Relaxed structures from a DFT study of these cases:
- C on O's site with added H near the interface of amorphous Al2O3 on amorphous In3GaZn2O8
- C on O's site near the interface of amorphous Al2O3 on amorphous In3GaZn2O8

They can include metastable forms and reference structures, such as a clean host or a free molecule. Learned potentials proposed many of the starting structures, and made any amorphous part.

A periodic cell (Al52CGa10HIn30O157Zn20, charge +3), relaxed in r2SCAN:
271
Lattice="11 0 0 0 11 0 0 0 26.1985" pbc="T T T"
O 0.34 10.19 0.198
In 8.289 3.475 0.292
O 7.503 9.468 0.283
In 2.553 3.699 0.645
O 5.571 7.126 0.643
Zn 3.548 0.353 0.743
Zn 6.773 0.187 0.805
O 9.314 5.105 1.004
Ga 5.732 5.235 1.034
O 5.979 3.18 1.136
In 3.488 7.46 1.104
In 9.398 9.273 1.06
In 10.982 6.315 1.248
O 1.346 7.907 1.201
O 3.851 5.205 1.448
Zn 10.974 2.378 1.559
O 9.119 2.217 1.712
O 3.316 9.691 1.718
O 3.385 1.971 1.92
Zn 1.369 9.833 1.961
O 9.419 7.535 2.33
O 5.82 0.07 2.541
O 1.286 3.478 2.498
O 0.833 0.698 2.629
O 6.592 5.613 2.737
Zn 8.511 5.639 2.655
O 8.898 10.462 2.724
In 5.365 2.154 2.788
O 3.953 7.318 3.18
Ga 2.187 1.833 3.381
Zn 4.058 5.178 3.426
Zn 8.897 2.698 3.54
In 4.371 9.513 3.505
O 0.577 6.541 3.588
Ga 10.366 0.036 3.658
O 7.17 1.971 3.949
O 0.291 9.384 3.893
O 9.499 4.495 4.018
Ga 10.207 7.778 3.999
O 4.696 3.528 4.217
In 7.284 10.714 4.206
O 3.207 0.295 4.342
In 0.655 4.506 4.345
Zn 2.331 7.2 4.314
O 6.145 8.928 4.395
In 6.474 6.855 4.477
O 10.036 1.495 4.683
O 2.626 5.35 4.85
O 1.761 2.684 4.996
O 8.707 7.247 5.04
Zn 1.765 10.109 5.138
O 3.023 8.68 5.395
In 6.308 2.862 5.638
O 6.897 4.978 5.629
O 8.808 10.134 5.696
O 6.242 0.504 5.952
Zn 4.233 0.626 5.975
In 8.941 4.944 6.045
In 3.14 3.974 6.247
O 5.236 6.824 6.179
O 0.187 7.756 6.23
O 0.022 4.796 6.457
In 9.239 1.012 6.56
Zn 1.054 1.82 6.578
O 4.485 2.437 6.651
O 8.14 2.916 6.745
O 0.945 10.871 6.67
In 8.655 8.417 6.913
H 1.927 7.181 7.038
C 1.145 7.986 6.992
In 4.476 8.449 7.022
Zn 5.894 5.417 7.3
O 4.245 10.443 7.605
O 9.061 6.432 7.679
O 10.564 1.961 7.769
O 2.087 2.959 7.816
Zn 10.97 5.925 7.952
O 6.845 8.733 8.024
Ga 0.831 9.675 8.037
In 6.358 10.893 8.015
O 4.156 4.786 8.093
O 8.303 0.545 8.4
O 10.015 9.314 8.611
In 3.955 2.588 8.756
O 5.947 1.796 8.89
In 7.834 2.785 8.853
O 6.77 4.759 8.933
O 4.008 8.055 9.075
In 0.43 3.029 9.28
Zn 8.446 5.606 9.362
O 0.464 6.898 9.564
O 9.471 3.942 9.714
O 1.652 9.69 9.703
Zn 2.303 7.507 9.804
In 3.833 10.098 9.812
In 9.31 0.12 10.145
O 3.248 1.082 10.08
In 4.827 5.187 10.065
Ga 10.149 8.134 10.072
In 6.65 8.355 10.184
O 5.945 10.315 10.181
O 8.532 7.268 10.408
O 10.841 1.394 10.546
O 1.991 3.556 10.523
Zn 1.447 0.398 10.735
O 4.708 3.243 10.726
Zn 6.016 1.63 10.897
O 7.982 1.68 10.864
O 3.11 6.297 11.127
O 5.967 6.56 11.096
O 9.97 9.475 11.396
Ga 3.257 2.428 11.699
In 9.257 2.927 11.916
O 3.653 9.482 11.936
In 1.706 4.99 12.041
Zn 7.946 6.348 12.154
In 4.48 7.483 12.331
O 2.131 1.064 12.423
O 10.845 4.088 12.431
O 7.922 4.511 12.528
O 6.255 8.682 12.521
O 5.134 1.316 12.63
Zn 5.387 10.408 12.76
O 3.067 3.755 12.983
Ga 9.943 8.952 13.224
O 10.017 1.403 13.306
O 8.655 7.621 13.402
O 0.631 8.278 13.581
In 2.418 9.492 13.636
Ga 0.83 1.372 13.66
O 3.386 7.547 14.003
O 1.069 5.554 14.096
Ga 5.849 2.089 14.163
O 5.701 3.93 14.218
Al 7.526 4.222 14.246
Al 10.961 4.199 14.188
O 7.684 2.392 14.35
Zn 3.86 4.422 14.506
In 7.127 8.57 14.527
O 6.259 10.485 14.595
O 1.184 10.855 14.623
O 0.913 2.838 14.747
O 9.386 9.903 14.74
O 9.402 4.518 14.926
Al 0.779 7.063 14.892
In 9.114 1.087 15.21
O 7.267 5.732 15.297
O 10.198 7.239 15.742
O 3.067 9.415 15.685
O 5.206 1.607 15.882
O 4.034 5.8 15.916
Al 8.953 5.965 15.91
Al 3.634 7.664 15.862
O 5.622 7.715 15.89
Al 6.081 0.084 16.239
O 1.901 6.938 16.216
Al 9.767 8.942 16.242
O 2.984 3.554 16.299
Al 1.798 10.502 16.299
Al 5.771 5.88 16.367
Al 1.196 2.648 16.532
O 8.078 8.482 16.568
O 7.767 0.416 16.744
O 10.346 2.076 16.699
Al 2.319 5.227 16.689
O 2.03 1.139 16.863
O 0.25 9.693 16.943
Al 4.521 2.89 16.959
O 0.595 4.339 17.009
O 5.728 4.199 17.199
Al 9.751 3.585 17.445
O 5.474 9.869 17.361
O 8.861 5.158 17.475
Al 6.54 8.308 17.457
O 8.014 2.885 17.841
O 3.844 7.776 17.845
O 6.616 6.442 17.938
Al 7.252 4.469 18.106
O 2.559 10.249 18.195
Al 7.882 1.22 18.327
Al 4.078 9.428 18.34
O 4.177 2.028 18.43
O 2.496 5.333 18.441
Al 2.502 1.135 18.699
Al 0.794 9.618 18.685
O 1.388 2.6 18.766
Al 2.692 6.991 18.936
Al 1.082 4.4 19.114
O 6.444 0.61 19.175
O 10.159 3.518 19.236
O 1.303 8.009 19.185
O 6.818 8.591 19.218
O 10.131 9.105 19.314
O 9.299 0.889 19.352
O 0.777 0.235 19.546
Al 10.854 1.868 19.536
O 10.998 5.764 19.508
Al 7.196 6.858 19.671
Al 5.034 1.559 19.937
O 7.487 4.765 19.865
Al 10.64 7.459 19.954
Al 9.401 5.067 20.052
O 8.892 6.84 20.086
O 4.513 9.394 20.133
Al 6.361 10.021 20.292
Al 9.441 10.374 20.274
O 3.325 0.894 20.385
O 3.42 6.81 20.528
O 5.91 6.429 20.843
O 5.864 2.877 20.917
O 1.822 4.331 20.897
O 7.943 10.232 21.098
O 0.417 1.94 21.271
Al 6.093 4.684 21.284
Al 4.799 7.796 21.275
Al 0.93 0.224 21.448
O 5.531 0.395 21.407
Al 3.761 10.502 21.486
Al 2.936 5.521 21.617
O 2.048 9.855 21.559
O 0.134 7.445 21.671
O 10.389 10.443 21.74
O 9.766 4.694 21.767
O 6.144 8.789 21.958
Al 1.365 3.117 22.099
Al 6.397 1.751 22.237
O 4.351 4.604 22.193
Al 1.696 8.18 22.397
Al 0.163 5.78 22.591
O 3.62 8.301 22.582
Al 7.553 9.501 22.65
O 8.094 2.153 22.698
O 7.146 4.799 22.802
O 1.934 6.346 22.803
Al 8.696 3.875 22.914
O 2.773 2.413 22.965
O 3.934 10.905 23.319
O 0.971 0.468 23.446
O 0.718 4.091 23.363
Al 10.451 10.012 23.425
Al 4.111 3.434 23.508
O 8.996 8.868 23.473
O 5.549 2.389 23.677
O 7.013 10.951 23.651
Al 2.62 0.894 23.876
O 0.754 8.853 23.88
O 10.198 5.982 24.066
O 5.015 6.413 24.102
Al 8.3 1.183 24.217
Al 6.561 5.725 24.221
Al 4.109 7.857 24.202
Al 5.354 10.727 24.358
Al 9.305 7.395 24.47
O 9.769 0.289 24.567
O 9.274 3.55 24.565
O 7.592 7.071 24.846
O 5.346 9.038 24.841
Al 10.961 4.14 24.944
Al 0.457 0.744 25.31
O 3.984 3.399 25.296
O 2.795 8.031 25.36
O 2.289 0.77 25.565
O 7.405 1.739 25.639
Al 5.653 2.583 25.577
O 6.573 4.574 25.569
Al 1.04 8.541 25.634
O 5.147 0.729 25.829
O 0.338 2.467 25.824
Al 6.537 8.156 25.822
O 10.259 7.877 25.885
O 1.015 4.999 26.148

A periodic cell (Al52CGa10HIn30O157Zn20, charge +2, net moment 1 μB), relaxed in r2SCAN:
271
Lattice="11 0 0 0 11 0 0 0 26.1985" pbc="T T T"
O 0.372 10.175 0.207
In 8.3 3.508 0.315
O 7.538 9.464 0.286
In 2.574 3.702 0.646
O 5.592 7.124 0.617
Zn 6.822 0.191 0.809
Zn 3.57 0.354 0.76
Ga 5.759 5.239 1.039
O 9.3 5.162 1.023
O 6.009 3.184 1.13
In 3.516 7.454 1.103
In 9.425 9.248 1.102
O 1.383 7.88 1.196
In 0.011 6.307 1.304
O 3.876 5.2 1.425
Zn 0.011 2.423 1.57
O 9.154 2.263 1.718
O 3.333 9.685 1.722
O 3.397 1.99 1.9
Zn 1.389 9.829 1.984
O 9.495 7.561 2.41
O 5.833 0.076 2.521
O 1.319 3.534 2.512
O 0.853 0.771 2.577
O 6.615 5.605 2.724
Zn 8.541 5.703 2.712
O 8.906 10.516 2.689
In 5.383 2.148 2.772
O 4.024 7.27 3.16
Ga 2.212 1.864 3.39
Zn 4.069 5.152 3.413
In 4.386 9.523 3.512
Ga 10.395 0.09 3.595
Zn 8.908 2.725 3.55
O 0.632 6.559 3.629
O 0.348 9.453 3.799
O 7.189 1.974 3.942
O 9.516 4.508 4.037
Ga 10.269 7.789 4.121
O 4.697 3.502 4.189
In 7.291 10.721 4.194
O 3.19 0.353 4.324
Zn 2.409 7.204 4.302
In 0.665 4.525 4.387
O 6.17 8.932 4.362
In 6.437 6.848 4.467
O 10.053 1.503 4.672
O 2.664 5.352 4.856
O 1.75 2.698 5.013
O 8.598 7.179 4.994
Zn 1.768 10.089 5.136
O 3.159 8.764 5.245
In 6.3 2.867 5.624
O 6.872 4.963 5.641
O 8.762 10.152 5.684
O 6.217 0.52 5.935
Zn 4.212 0.644 5.96
In 8.933 4.98 6.062
O 10.764 8.064 6.057
O 5.196 6.809 6.174
In 3.109 3.991 6.282
H 1.683 7.398 6.417
In 9.21 1.028 6.533
O 0.024 4.879 6.473
Zn 1.085 1.751 6.575
O 4.475 2.455 6.643
O 8.126 2.924 6.748
O 1.013 10.811 6.715
C 0.823 7.896 6.88
In 8.637 8.396 6.865
In 4.453 8.455 6.993
Zn 5.877 5.414 7.304
O 4.238 10.449 7.592
O 10.567 1.951 7.715
O 9.05 6.437 7.706
O 2.073 2.934 7.817
Zn 0.04 6.186 7.887
O 6.817 8.721 7.976
Ga 0.763 9.544 8.014
In 6.346 10.882 7.994
O 4.138 4.775 8.102
O 8.278 0.562 8.38
In 3.945 2.563 8.739
O 9.959 9.323 8.708
O 5.916 1.768 8.911
In 7.793 2.77 8.85
O 6.753 4.758 8.944
O 3.967 8.042 9.04
In 0.384 3.041 9.229
Zn 8.465 5.583 9.361
O 9.425 3.894 9.739
O 1.633 9.645 9.67
O 0.416 6.835 9.794
Zn 2.25 7.516 9.792
In 3.806 10.087 9.787
In 9.291 0.091 10.118
O 3.201 1.07 10.052
In 4.793 5.177 10.066
In 6.621 8.309 10.114
Ga 10.125 8.118 10.153
O 5.921 10.261 10.165
O 8.489 7.253 10.429
O 10.81 1.391 10.511
O 1.925 3.592 10.495
Zn 1.408 0.378 10.683
O 4.655 3.227 10.726
Zn 5.982 1.637 10.917
O 7.953 1.644 10.871
O 3.099 6.308 11.113
O 5.938 6.552 11.087
O 9.942 9.481 11.45
Ga 3.136 2.489 11.639
In 9.242 2.913 11.881
O 3.637 9.481 11.931
In 1.63 5.056 11.991
Zn 7.917 6.346 12.159
In 4.457 7.483 12.318
O 2.086 1.091 12.377
O 10.822 4.071 12.423
O 7.909 4.502 12.541
O 6.238 8.645 12.556
O 5.172 1.274 12.654
Zn 5.414 10.382 12.747
O 3.006 3.811 12.942
O 10.002 1.406 13.312
Ga 9.929 8.947 13.253
O 8.656 7.596 13.439
Ga 0.816 1.376 13.643
O 0.625 8.292 13.62
In 2.42 9.486 13.639
O 3.384 7.542 14.009
O 1.027 5.569 14.076
Ga 5.853 2.06 14.176
O 5.684 3.904 14.229
Al 10.948 4.194 14.171
Al 7.516 4.207 14.253
O 7.678 2.387 14.393
Zn 3.841 4.411 14.471
In 7.111 8.543 14.537
O 6.277 10.466 14.617
O 1.214 10.877 14.622
O 0.909 2.841 14.742
O 9.396 9.903 14.77
O 9.403 4.508 14.94
Al 0.771 7.059 14.908
In 9.116 1.078 15.217
O 7.26 5.712 15.311
O 3.061 9.401 15.699
O 10.2 7.232 15.773
O 5.212 1.585 15.902
O 4.033 5.779 15.912
Al 8.951 5.957 15.913
Al 3.632 7.649 15.863
O 5.616 7.696 15.908
O 1.903 6.915 16.223
Al 6.098 0.067 16.255
O 2.988 3.535 16.296
Al 9.765 8.936 16.262
Al 1.801 10.501 16.301
Al 5.765 5.861 16.375
Al 1.198 2.639 16.519
O 8.076 8.466 16.582
O 10.355 2.07 16.704
Al 2.336 5.21 16.696
O 7.783 0.401 16.764
O 2.028 1.135 16.882
Al 4.526 2.874 16.962
O 0.611 4.322 17.032
O 0.257 9.69 16.953
O 5.729 4.185 17.213
Al 9.759 3.577 17.45
O 5.482 9.854 17.375
O 8.868 5.15 17.482
Al 6.54 8.29 17.468
O 8.021 2.877 17.851
O 6.618 6.424 17.949
O 3.847 7.764 17.854
Al 7.258 4.461 18.111
O 2.569 10.245 18.21
Al 7.893 1.213 18.339
Al 4.083 9.416 18.349
O 4.184 2.022 18.444
O 2.515 5.32 18.449
Al 2.512 1.13 18.714
Al 0.808 9.613 18.694
O 1.403 2.59 18.802
Al 2.703 6.978 18.948
Al 1.095 4.389 19.116
O 6.454 0.599 19.183
O 10.166 3.509 19.242
O 1.315 8 19.189
O 6.829 8.574 19.227
O 10.144 9.098 19.323
O 9.31 0.885 19.365
O 0.012 5.755 19.508
O 0.782 0.226 19.564
Al 10.865 1.863 19.552
Al 7.208 6.843 19.679
Al 5.046 1.545 19.95
O 7.5 4.756 19.872
Al 10.655 7.45 19.959
Al 9.416 5.058 20.056
O 8.906 6.83 20.09
O 4.526 9.381 20.14
Al 6.374 10.007 20.3
Al 9.46 10.369 20.286
O 3.339 0.88 20.399
O 3.435 6.801 20.538
O 5.888 2.859 20.927
O 1.831 4.331 20.909
O 5.924 6.416 20.851
O 7.958 10.225 21.102
O 0.423 1.934 21.29
Al 6.11 4.669 21.291
Al 4.818 7.785 21.285
O 5.547 0.38 21.414
Al 0.941 0.219 21.466
Al 3.773 10.482 21.5
Al 2.952 5.514 21.63
O 2.054 9.845 21.565
O 0.152 7.436 21.672
O 9.786 4.688 21.77
O 10.399 10.437 21.757
O 6.168 8.78 21.962
Al 1.376 3.114 22.109
Al 6.429 1.728 22.246
O 4.365 4.586 22.193
Al 1.708 8.176 22.408
Al 0.179 5.778 22.599
O 3.638 8.315 22.581
O 8.123 2.157 22.704
Al 7.571 9.502 22.66
O 7.165 4.797 22.805
O 1.953 6.345 22.813
Al 8.716 3.88 22.926
O 2.785 2.404 22.967
O 3.952 10.903 23.328
O 0.734 4.092 23.372
Al 10.47 10.013 23.445
O 0.989 0.453 23.454
Al 4.131 3.415 23.506
O 9.012 8.873 23.489
O 7.035 10.968 23.646
O 5.572 2.374 23.677
Al 2.635 0.887 23.885
O 0.764 8.839 23.89
O 10.205 5.985 24.061
O 5.037 6.429 24.059
Al 8.333 1.2 24.232
Al 6.576 5.733 24.218
Al 4.137 7.874 24.201
Al 5.377 10.743 24.365
Al 9.326 7.398 24.488
O 9.794 0.293 24.583
O 9.291 3.55 24.578
O 7.609 7.073 24.842
O 5.382 9.048 24.832
Al 10.983 4.129 24.957
Al 0.482 0.735 25.34
O 4.004 3.394 25.288
O 2.825 8.043 25.356
O 2.312 0.762 25.572
O 7.434 1.75 25.649
Al 5.677 2.586 25.581
O 6.584 4.578 25.558
Al 1.062 8.529 25.65
O 5.173 0.734 25.836
O 0.366 2.466 25.824
Al 6.567 8.165 25.821
O 10.275 7.87 25.907
O 1.02 4.997 26.16

A periodic cell (Al52CGa10HIn30O157Zn20, charge +3), relaxed in r2SCAN:
271
Lattice="11 0 0 0 11 0 0 0 26.1985" pbc="T T T"
O 0.351 10.167 0.227
In 8.312 3.466 0.291
O 7.498 9.457 0.299
In 2.525 3.764 0.581
O 5.575 7.135 0.65
Zn 6.773 0.176 0.809
Zn 3.524 0.391 0.764
O 9.352 5.11 0.952
Ga 5.742 5.241 1.027
O 5.968 3.182 1.135
In 3.49 7.458 1.099
In 9.4 9.203 1.055
O 1.346 7.835 1.214
O 3.862 5.213 1.437
In 0.138 6.111 1.38
Zn 0.008 2.546 1.592
O 9.157 2.233 1.735
O 3.281 9.728 1.747
O 3.307 2.052 1.963
Zn 1.338 9.785 1.964
O 1.072 4.026 2.304
O 9.46 7.494 2.339
O 5.794 0.088 2.544
O 0.836 0.809 2.6
Zn 8.53 5.668 2.593
O 6.613 5.606 2.724
O 8.897 10.447 2.704
In 5.364 2.172 2.785
O 3.959 7.323 3.178
Zn 4.037 5.162 3.405
Ga 2.28 1.657 3.466
Zn 8.885 2.74 3.549
In 4.392 9.487 3.493
Ga 10.361 0.112 3.577
O 0.598 6.626 3.697
O 7.171 1.968 3.947
O 0.293 9.453 3.858
O 9.488 4.534 4.014
Ga 10.195 7.825 4.005
O 4.698 3.529 4.229
In 7.296 10.713 4.201
O 3.219 0.251 4.383
In 0.654 4.562 4.352
Zn 2.366 7.213 4.352
O 6.176 8.92 4.352
In 6.499 6.847 4.466
O 10.022 1.508 4.681
O 1.745 2.703 4.891
O 2.652 5.355 4.858
O 8.707 7.274 5.055
Zn 1.735 10.053 5.167
O 3.057 8.689 5.419
In 6.314 2.85 5.643
O 6.896 4.969 5.624
O 8.799 10.129 5.713
O 6.251 0.487 5.958
Zn 4.251 0.595 6.016
In 8.939 4.948 6.042
In 3.169 3.967 6.226
O 5.281 6.844 6.187
O 0.188 7.759 6.283
Zn 1.03 1.858 6.513
O 0.023 4.789 6.458
In 9.233 1.005 6.557
O 4.487 2.418 6.647
O 8.137 2.915 6.746
O 0.968 10.898 6.677
In 8.649 8.417 6.929
C 1.148 8.011 7.034
H 1.933 7.208 7.097
In 4.495 8.439 7.055
Zn 5.908 5.416 7.298
O 4.257 10.433 7.634
O 10.566 1.988 7.73
O 9.06 6.427 7.683
O 2.091 2.953 7.769
Zn 10.972 5.93 7.945
In 6.371 10.893 8.034
O 4.167 4.78 8.084
O 6.85 8.736 8.055
Ga 0.832 9.713 8.055
O 8.313 0.557 8.41
O 10.017 9.329 8.624
In 3.947 2.592 8.755
O 5.945 1.8 8.887
In 7.835 2.786 8.854
O 6.775 4.761 8.936
O 4.013 8.051 9.098
In 0.434 3.026 9.255
Zn 8.453 5.604 9.369
O 0.466 6.903 9.561
O 9.475 3.937 9.714
O 1.655 9.699 9.718
Zn 2.303 7.504 9.815
In 3.837 10.098 9.832
O 3.251 1.085 10.083
In 4.835 5.187 10.061
Ga 10.155 8.138 10.076
In 9.302 0.116 10.163
In 6.66 8.362 10.216
O 5.951 10.325 10.2
O 8.541 7.266 10.415
O 10.839 1.396 10.523
O 1.996 3.551 10.497
Zn 1.444 0.407 10.739
O 4.711 3.243 10.722
Zn 6.015 1.629 10.895
O 7.979 1.679 10.871
O 3.113 6.288 11.128
O 5.973 6.554 11.105
O 9.969 9.475 11.405
Ga 3.273 2.414 11.705
In 9.264 2.925 11.911
O 3.656 9.477 11.944
In 1.708 4.975 12.031
Zn 7.952 6.338 12.158
In 4.483 7.473 12.336
O 2.129 1.061 12.425
O 10.852 4.079 12.432
O 7.927 4.502 12.527
O 6.257 8.682 12.52
O 5.122 1.318 12.629
Zn 5.383 10.407 12.765
O 3.066 3.745 12.978
Ga 9.942 8.947 13.23
O 10.015 1.393 13.3
O 8.652 7.617 13.404
O 0.629 8.268 13.58
In 2.414 9.483 13.638
Ga 0.828 1.363 13.663
O 3.385 7.54 14.002
O 1.073 5.546 14.094
Ga 5.845 2.086 14.164
O 5.7 3.926 14.211
Al 7.526 4.214 14.244
Al 10.965 4.193 14.19
O 7.68 2.385 14.351
Zn 3.856 4.414 14.504
In 7.127 8.566 14.53
O 6.256 10.481 14.594
O 1.178 10.844 14.623
O 0.913 2.829 14.748
O 9.382 9.896 14.744
O 9.403 4.51 14.925
Al 0.777 7.054 14.891
In 9.11 1.079 15.209
O 7.267 5.723 15.295
O 10.196 7.232 15.742
O 3.066 9.409 15.683
O 5.201 1.601 15.88
O 4.032 5.793 15.912
Al 8.952 5.956 15.911
Al 3.632 7.658 15.863
O 5.62 7.709 15.885
Al 6.077 0.078 16.239
O 1.899 6.933 16.214
Al 9.764 8.934 16.246
O 2.983 3.546 16.295
Al 1.797 10.492 16.3
Al 5.768 5.873 16.363
Al 1.196 2.638 16.536
O 8.075 8.475 16.57
O 7.763 0.407 16.744
O 10.344 2.065 16.694
Al 2.317 5.22 16.683
O 2.033 1.13 16.859
O 0.248 9.684 16.944
Al 4.517 2.881 16.959
O 0.592 4.332 17.001
O 5.725 4.191 17.192
Al 9.746 3.572 17.439
O 5.47 9.861 17.359
O 8.857 5.147 17.475
Al 6.535 8.301 17.458
O 8.01 2.873 17.837
O 3.842 7.77 17.842
O 6.61 6.435 17.933
Al 7.246 4.456 18.102
O 2.558 10.24 18.194
Al 7.878 1.209 18.329
Al 4.077 9.42 18.345
O 4.175 2.02 18.432
O 2.495 5.327 18.433
Al 2.5 1.125 18.699
Al 0.791 9.611 18.686
O 1.384 2.589 18.754
Al 2.691 6.983 18.934
Al 1.084 4.391 19.108
O 6.439 0.601 19.179
O 10.157 3.507 19.226
O 1.299 8 19.179
O 6.81 8.582 19.219
O 10.129 9.102 19.317
O 9.296 0.878 19.353
O 0.775 0.225 19.546
Al 10.851 1.857 19.531
O 0 5.753 19.507
Al 7.188 6.848 19.667
Al 5.03 1.55 19.941
O 7.476 4.755 19.858
Al 10.635 7.451 19.946
Al 9.394 5.058 20.031
O 8.888 6.829 20.059
O 4.508 9.386 20.137
Al 6.356 10.009 20.299
Al 9.439 10.366 20.285
O 3.321 0.886 20.386
O 3.423 6.802 20.523
O 5.91 6.423 20.847
O 5.86 2.865 20.924
O 1.838 4.313 20.877
O 7.938 10.227 21.103
O 0.418 1.929 21.264
Al 6.088 4.675 21.285
Al 4.797 7.789 21.279
O 5.524 0.384 21.412
Al 0.923 0.215 21.452
Al 3.756 10.496 21.494
Al 2.933 5.513 21.61
O 2.042 9.848 21.564
O 9.746 4.687 21.741
O 0.118 7.444 21.663
O 10.382 10.439 21.754
O 6.143 8.784 21.963
Al 1.37 3.107 22.082
Al 6.399 1.733 22.242
O 4.348 4.599 22.196
Al 1.684 8.172 22.4
Al 0.143 5.774 22.561
O 3.614 8.292 22.583
O 8.094 2.145 22.69
Al 7.551 9.502 22.66
O 7.138 4.79 22.803
O 1.918 6.337 22.782
Al 8.691 3.869 22.901
O 2.766 2.407 22.97
O 0.691 4.086 23.316
O 3.924 10.904 23.33
Al 10.459 10.017 23.448
O 0.959 0.457 23.462
Al 4.112 3.422 23.503
O 8.995 8.873 23.485
O 5.549 2.376 23.681
O 7.009 10.96 23.657
Al 2.604 0.888 23.886
O 0.752 8.836 23.885
O 10.159 5.957 24.029
O 5.014 6.416 24.115
Al 8.31 1.198 24.225
Al 6.561 5.723 24.221
Al 4.106 7.862 24.206
Al 5.347 10.739 24.367
O 9.271 3.517 24.548
Al 9.306 7.386 24.472
O 9.771 0.295 24.599
O 7.587 7.071 24.842
O 5.344 9.045 24.841
Al 10.944 4.184 24.897
O 3.993 3.404 25.291
Al 0.449 0.76 25.357
O 2.796 8.038 25.368
O 2.279 0.794 25.58
Al 5.657 2.585 25.58
O 6.586 4.573 25.573
Al 1.017 8.479 25.644
O 7.405 1.738 25.652
O 5.136 0.735 25.848
O 0.349 2.51 25.842
Al 6.535 8.157 25.815
O 10.26 7.86 25.873
O 1.077 5.083 25.971
